Within HSE06, a neutral Se vacancy in CaYSeS (space group R3m) (28-atom cell, from the pure elements) (remark: doubtful: it includes the strain energy of another functional's geometry) is found to have an E_f of 4.54 eV.

Within PBEsol, the point defect S_Se^0 (next to 4 Hg) in Hg3Zn3S4Se2 (space group No. 25) (vs. pure elements, 24 atoms/cell) is found to have an E_f of -0.06 eV.

The point defect B_As^0 in B3NPAs (space group No. 8) (vs. pure elements, 24 atoms/cell) was studied in OFR2 (remark: doubtful: it includes the strain energy of another functional's geometry), where its E_f equals 0.19 eV.

The point defect Vac_Cu^0 in intermetallic TiNi5Cu2 (space group No. 139) (vs. pure elements, 32 atoms/cell) was studied in PBEsol, where its E_f equals 1.63 eV.

The point defect Vac_Sb^0 (next to 5 Ag, 2 In and 2 Sn) in silver indium tin antimonide (Ag10In3SnSb2) (space group No. 6) (vs. pure elements, 32 atoms/cell) was studied in HSE06 (remark: doubtful: it includes the strain energy of another functional's geometry), where its E_f equals 0.73 eV.

A neutral Sc vacancy in ScGaAl2N4 (space group Cmmm) (32-atom cell, from the pure elements) was studied in PBEsol (remark: doubtful), where its E_f equals 8.26 eV.

The point defect Fe_Ir^0 (next to 2 Fe, 8 Ir and 2 Mo) in intermetallic MoFeIr6 (space group No. 123) (vs. pure elements, 32 atoms/cell) was studied in PBEsol (remark: not the ground state), where its E_f equals 0.30 eV.

The point defect Vac_O^0 (site 1 of 4) in hafnium tin oxide (HfSn3O8) (space group No. 3) (vs. pure elements, 24 atoms/cell) was studied in PBEsol, where its E_f equals 4.15 eV.

Within rev-vdW-DF2, the point defect Mg_In^0 (4-fold site) in magnesium tin indium selenide (MgSnIn4Se8) (space group No. 160) (vs. pure elements, 28 atoms/cell) (remark: doubtful: it includes the strain energy of another functional's geometry) is found to have an E_f of -1.56 eV.

The point defect Vac_Au^0 (next to 3 As) in Sr2Au2PAs (space group No. 187) (vs. pure elements, 24 atoms/cell) was studied in MACE-MPA-0 (machine-learned potential), where its E_f equals 0.61 eV.

A neutral Mn vacancy (site 1 of 2) in Nb4Mn3Fe (space group Pmmm) (32-atom cell, from the pure elements) was studied in PBEsol, where its E_f equals 1.51 eV.

Within LDA, the point defect Ga_Rh^0 in intermetallic Sc4RhZnGa2 (space group No. 166) (vs. pure elements, 32 atoms/cell) (remark: doubtful: it includes the strain energy of another functional's geometry) is found to have an E_f of 0.38 eV.

The point defect P_N^0 (site 3 of 4) in CaP2N4 (space group No. 9) (vs. pure elements, 28 atoms/cell) was studied in BEEF-vdW (remark: doubtful: it includes the strain energy of another functional's geometry), where its E_f equals 4.03 eV.

Within N12, the point defect Vac_S^0 in palladium nickel sulfide (PdNi2S4) (space group No. 141) (vs. pure elements, 28 atoms/cell) (remark: doubtful: it includes the strain energy of another functional's geometry) is found to have an E_f of 0.79 eV.

The point defect Vac_As^0 (site 2 of 4) in In6NPAs4 (space group No. 6) (vs. pure elements, 24 atoms/cell) was studied in SOGGA11 (remark: doubtful: it includes the strain energy of another functional's geometry), where its E_f equals 1.46 eV.

Within HSE06, the point defect In_Ir^0 in intermetallic Ba3Ir4In4 (space group No. 121) (vs. pure elements, 33 atoms/cell) (remark: doubtful: it includes the strain energy of another functional's geometry) is found to have an E_f of 0.11 eV.

Within HSE06, a neutral O interstitial in CsPb2F5 (space group I4/mmm) (32-atom cell, from the pure elements) is found to have an E_f of 1.45 eV.

The point defect F_i^0 in ordered Ga0.75Al0.25Sb (space group No. 115) (vs. pure elements, 32 atoms/cell) was studied in r2SCAN, where its E_f equals -2.40 eV.

The point defect C_i^0 in hafnium titanium germanide (Hf2TiGe2) (space group No. 127) (vs. pure elements, 30 atoms/cell) was studied in AM05 (remark: doubtful: it includes the strain energy of another functional's geometry), where its E_f equals -1.46 eV.

The point defect Y_Po^0 in YPo (space group No. 225) (32-site supercell, μ_Y at the Y-rich limit) was studied in r²SCAN+SOC (remark: doubtful: it includes the strain energy of another functional's geometry), where its E_f equals 2.39 eV.

Within SevenNet-0 (machine-learned potential), the point defect Pt_La^0 (next to 2 Pt, 1 S and 3 Se) in La6PtSe3S2 (space group No. 2) (vs. pure elements, 36 atoms/cell) is found to have an E_f of 2.53 eV.

A neutral H interstitial in Ba3PdSn3 (space group P-1) (28-atom cell, from the pure elements) was studied in r2SCAN (remark: doubtful: this method may have relaxed the cell to another structure than the given one), where its E_f equals -0.19 eV.

The point defect Vac_Mg^0 (11-fold site) in intermetallic CaMg6In4 (space group No. 187) (vs. pure elements, 33 atoms/cell) was studied in SCAN+rVV10 (remark: doubtful: it includes the strain energy of another functional's geometry), where its E_f equals 1.15 eV.

Within r2SCAN, a neutral Si vacancy (next to 4 Si, 2 Ta, 1 Ti and 1 V) in TiTa2VSi8 (space group C2) (36-atom cell, from the pure elements) is found to have an E_f of 0.10 eV.

The point defect Vac_Ba^0 (9-fold site) in barium titanium oxide (Ba3Ti4O9) (space group No. 166) (vs. pure elements, 32 atoms/cell) was studied in PBEsol (remark: doubtful), where its E_f equals 1.41 eV.

Within PET-MAD-S 1.6 (machine-learned potential), the point defect Vac_Nb^0 in intermetallic NbPtPd4 (space group No. 65) (vs. pure elements, 36 atoms/cell) is found to have an E_f of 2.89 eV.

A neutral Rh vacancy (4-fold site) in Y2Rh3GaGe4 (space group P-4m2) (30-atom cell, from the pure elements) was studied in HSE06 (remark: doubtful: it includes the strain energy of another functional's geometry), where its E_f equals 1.77 eV.

Within PBEsol, the point defect Ti_Hf^0 in Hf4TiCN4 (space group No. 87) (vs. pure elements, 30 atoms/cell) is found to have an E_f of 0.13 eV.

A neutral Cd-on-Te antisite (site 2 of 2) in Cd7Se5Te2 (space group R3m) (42-atom cell, from the pure elements) was studied in AM05 (remark: doubtful: it includes the strain energy of another functional's geometry), where its E_f equals 2.69 eV.

Within PET-OMat-S (machine-learned potential), a neutral Y vacancy in YPt2Pd (space group P4/mmm) (32-atom cell, from the pure elements) is found to have an E_f of 5.33 eV.

The point defect Cu_i^0 in ZnIn2GeO6 (space group No. 146) (vs. pure elements, 40 atoms/cell) was studied in rev-vdW-DF2 (remark: doubtful: it includes the strain energy of another functional's geometry), where its E_f equals 3.92 eV.

Within SevenNet-0 (machine-learned potential), the point defect F_i^0 in lithium indium rhodium oxide (LiInRh4O8) (space group No. 216) (vs. pure elements, 28 atoms/cell) is found to have an E_f of -1.36 eV.